Crystal	Space group	System	Functional	Surface energy [J/m²]
Cu3TeS2	C2/m	(001) surface	r2SCAN	0.24